Task: estimate the optB86b-vdW result for hexagonal Ti6RuTeSe (P-62c, hexagonal) (remark: doubtful: it includes the strain energy of another functional's geometry).
Answer: relative energy vs. P-6 ordering 18.79 meV per atom